{"formula": "orthorhombic Nb-W-Mo compound NbW₂Mo₄", "sg": "Fmmm, #69", "xc": "vdW-DF-cx", "DOS near EF (about ±0.2 eV) [states/eV per atom]": 0.483}
{"formula": "cubic Zr-Au-Ga compound ZrAu₂Ga (110) surface", "sg": "Fm3̄m, #225", "case": "4.6 Å film", "xc": "DFT (r2SCAN)", "DOS near EF (about ±0.2 eV) [states/eV per atom]": 0.749}
{"formula": "tetragonal zirconium tantalum germanide (Zr₂TaGe₂)", "sg": "P4/mbm, #127", "xc": "r2SCAN+SOC", "DOS near EF (about ±0.2 eV) [states/eV per atom]": 0.400}
{"formula": "ZrNiCuAl", "sg": "F-43m", "case": "(110) surface, 6.5 Å film", "xc": "DFT (r2SCAN)", "DOS near EF (about ±0.2 eV) [states/eV per atom]": 0.631}
{"formula": "trigonal iridium bismuth oxide (Ir₂BiO₆)", "sg": "P3̄1m, #162", "case": "(112̄0) face, 5.3 Å film", "xc": "DFT (PBEsol)", "remark": "not the ground state", "DOS near EF (about ±0.2 eV) [states/eV per atom]": 0.729, "largest local spin magnetic moment μ_spin [μ_B]": 0.000}
{"formula": "rhombohedral lanthanum rhodium selenide (La₂RhSe)", "sg": "R3̄m, #166", "case": "(112̄0) face, 4.1 Å film", "xc": "r2SCAN+SOC", "remark": "doubtful: the average over energy may be far from the value at the Fermi level itself, and can even change the other way", "DOS near EF (about ±0.2 eV) [states/eV per atom]": 0.711}
{"formula": "monoclinic Sc-Zn-Al compound Sc₃Zn₄Al₂ (001) surface", "sg": "C2/m, #12", "case": "7.3 Å film", "xc": "N12", "DOS near EF (about ±0.2 eV) [states/eV per atom]": 0.667}
{"formula": "orthorhombic Mg-Rh-Cu compound Mg₅Rh₆Cu (001) surface", "sg": "Immm, #71", "case": "6.5 Å film", "xc": "WC", "DOS near EF (about ±0.2 eV) [states/eV per atom]": 1.339}
{"formula": "rhombohedral Sr-Au-Cu-Ga compound SrAu₄CuGa₂ (101̄0) surface", "sg": "R3̄m, #166", "case": "6.3 Å film", "xc": "DFT (PBEsol)", "DOS near EF (about ±0.2 eV) [states/eV per atom]": 0.431}
{"formula": "VMo6", "sg": "R-3m", "case": "(10-11) surface, 3.7 Å film", "xc": "r2SCAN+rVV10", "DOS near EF (about ±0.2 eV) [states/eV per atom]": 1.052}
{"formula": "TiPt4", "case": "(001) film, about 14 Å thick (on the ordered crystal's own axes), with Ir for the outermost Pt", "xc": "DFT (PBEsol)", "DOS near EF (about ±0.2 eV) [states/eV per atom]": 0.849}
{"formula": "Zr4Al", "sg": "I4/m", "case": "(110) surface, 5.0 Å film", "xc": "DFT (r2SCAN)", "DOS near EF (about ±0.2 eV) [states/eV per atom]": 1.321}
{"formula": "tetragonal Ti-Al compound TiAl₈ (001) surface", "sg": "I4/mmm, #139", "case": "7.8 Å film", "xc": "DFT (PBEsol)", "DOS near EF (about ±0.2 eV) [states/eV per atom]": 0.635}
{"formula": "orthorhombic LaTiO3", "sg": "Pnma", "case": "(100) surface, 5.6 Å film", "xc": "DFT (PBEsol)", "DOS near EF (about ±0.2 eV) [states/eV per atom]": 0.532}
{"formula": "rhombohedral Ni-Ag-Al compound Ni₃AgAl₄ (112̄0) surface", "sg": "R3m, #160", "case": "5.4 Å film", "xc": "DFT (PBEsol)", "DOS near EF (about ±0.2 eV) [states/eV per atom]": 1.040, "DOS spin polarization near EF [%]": -50.89, "largest local spin magnetic moment μ_spin [μ_B]": 0.740}
{"formula": "tetragonal Ag-In-Sn compound AgInSn₂ (110) surface", "sg": "P4/mmm, #123", "case": "4.7 Å film", "xc": "hybrid DFT (HSE06)", "DOS near EF (about ±0.2 eV) [states/eV per atom]": 0.527}
{"formula": "tetragonal Sc-Ti-In compound Sc₄TiIn₅ (110) surface", "sg": "P4/mmm, #123", "case": "8.8 Å film", "xc": "HISS", "DOS near EF (about ±0.2 eV) [states/eV per atom]": 0.320, "DOS spin polarization near EF [%]": -17.50, "largest local spin magnetic moment μ_spin [μ_B]": 1.493}
{"formula": "Pd2Ga2Al", "case": "(10-10) film, about 11 Å thick (on the ordered crystal's own axes)", "xc": "TM", "DOS near EF (about ±0.2 eV) [states/eV per atom]": 0.397}
{"formula": "Pd2Au8Ag", "case": "(110) film, about 8 Å thick (on the ordered crystal's own axes)", "xc": "N12", "DOS near EF (about ±0.2 eV) [states/eV per atom]": 0.284}
{"formula": "RhCu3", "sg": "I4/mmm", "case": "(100) surface, 7.3 Å film", "xc": "hybrid DFT (HSE06)", "DOS near EF (about ±0.2 eV) [states/eV per atom]": 0.214}
{"formula": "monoclinic nickel germanide (Ni₃Ge₄)", "sg": "C2/m, #12", "xc": "DFT (LDA)", "DOS near EF (about ±0.2 eV) [states/eV per atom]": 0.407}
{"formula": "hexagonal Mn-Fe compound Mn₃Fe (0001) surface", "sg": "P6₃/mmc, #194", "case": "11.7 Å film", "xc": "DFT (r2SCAN)", "DOS near EF (about ±0.2 eV) [states/eV per atom]": 0.957}
{"formula": "hexagonal U-Pt-Sn compound UPtSn", "sg": "P6̄2m, #189", "xc": "PBEsol+D3(BJ)-ATM", "DOS near EF (about ±0.2 eV) [states/eV per atom]": 2.283, "DOS spin polarization near EF [%]": 70.65, "largest local spin magnetic moment μ_spin [μ_B]": 2.144}
{"formula": "Fe2PtNi", "sg": "R-3m", "case": "(11-20) surface, 5.2 Å film", "xc": "DFT (PBEsol)", "DOS near EF (about ±0.2 eV) [states/eV per atom]": 1.048, "DOS spin polarization near EF [%]": -62.22, "largest local spin magnetic moment μ_spin [μ_B]": 2.981}